Simulation summary

Formula, Symmetry, Case, Theory, Remark, Result
amorphous phase of Al3O3N, -, "one N2 molecule, at one cell's bottleneck, in a ring of 5 Al, 2 N and 3 O atoms, centred 2.01 Å from the nearest atom of the undisturbed glass, closest contact N to O 2.15 Å, at the transition state", r²SCAN+rVV10, "a learned potential made the glass; bonds of the glass change; for the intact gas, which may also react with the glass; the gas is partly an ion, which semilocal DFT favours; a lower path may be missing", highest harmonic vibrational wavenumber of the guest in the rigid glass 2250 cm-1; 2nd highest harmonic frequency of the guest (host atoms fixed) 560 cm-1; 3rd highest harmonic frequency of the guest (host atoms fixed) 440 cm-1; harmonic wavenumber ν̃ of the 4th highest guest mode in a rigid glass matrix 320 cm-1; harmonic wavenumber ν̃ of the 5th highest guest mode in a rigid glass matrix 260 cm-1
"In-Ga-Zn oxide (amorphous, 2:1:3 metal atomic ratio)", -, "In atom (bonded to 6 O at 2.03 to 2.37 Å), pristine structure from quench run 4", r2SCAN, "such values missed their lab check, which had only other elements; a learned potential made the glass; the sign means little, as η is near 1", C_Q (e²qQ/h) of ¹¹⁵In -339 MHz; ηQ 0.95
additional molybdenum atom in the amorphous WO3 matrix, -, "defect charge +6, ensemble average over cells", r²SCAN+rVV10 on r²SCAN geometries, "not checked against measurements; a learned potential made the glass; a saddle is unconfirmed; a lower path may be missing; the glass settles at the lowest site, which raises the barrier", ΔE‡ for 10 Å migration from the lowest-energy site 3.29 eV
the aqueous cleavage of the Ge-Si bond of GeH(SiH3)(OH)-SiH3 (a cluster model of SiGe) by water (helped by H3PO4), -, "3 further explicit waters, etchant at 1 mol/L, direct path with no adduct", ωB97M-V/SMD//B3LYP-D4, this method missed its lab check; the change with temperature is unreliable; ωB97M-V's barriers for Ge and SiGe are far above those from measured etch rates, "overall free-energy barrier ΔG‡ (80 °C, largest climb from the reactants or any earlier minimum) 179.8 kJ mol⁻¹; log10 of the pseudo-first-order Eyring rate constant per bond in s⁻¹ at 80 °C and 1 mol/L etchant -13.7; overall free-energy barrier ΔG‡ (160 °C, largest climb from the reactants or any earlier minimum) 196.0 kJ mol⁻¹; log10 of the pseudo-first-order Eyring rate constant per bond in s⁻¹ at 160 °C and 1 mol/L etchant -10.7"
clean Co(0001) surface, -, "band of the up-and-down vibration of H bonded to three Co (one mode per cell) at the reacting site after the step aniline → NHPh* + H* (aniline dissociates at a bond to H), supercell cross-section 0.8 nm²", PBEsol, not checked against measurements; the product may have lower forms, IR intensity per cell with the field normal to the surface 0.6 km/mol
α-aluminum oxide, R-3c, "Be replacing Al (BeAl), net spin moment: 2 μB for charge +1, 1 μB for charge 0", r2SCAN, -, ΔQ in the one-dimensional configuration coordinate diagram (+1/0) 1.23 amu^½ Å; peak atomic displacement for the +1/0 charge-state pair 0.11 Å
bare monoclinic HfO2(001), -, "surface O atom (bonded to 2 Hf, and to Al of the adsorbate; 0.1 Å above the adsorbate-free surface's top heavy atom; O-Hf 2.03 to 2.19 Å, O-adsorbate Al 1.83 Å) beside reacted AlEt3 (split into C4H10Al (on Hf and O) and C2H5 (on Hf)), coverage 0.95 per nm²", HSE06 ΔSCF on r²SCAN+rVV10 geometries, "its lab check passed, but had no case like this; the surface is metastable, as it has a lower form; other products may be lower", "O 1s core ionization energy (relative to the vacuum level of the surface with no adsorbate, calibrated using one experimental peak) 535.93 eV; ΔBE(O 1s) vs. the substrate peak -0.11 eV"
bare Cu(111), -, "O atom (bonded to C, and to Cu of the surface; accepting an H bond from O) of intact adsorbed 2,2,6,6-tetramethyl-3,5-heptanedione (enol), coverage 0.67 per nm²", PBEsol ΔSCF on r²SCAN+rVV10 geometries, not checked against measurements, "core-level O 1s binding-energy shift (relative to O bonded to C in gaseous Hthd, after adding the adsorbate-free surface's work function) -0.80 eV"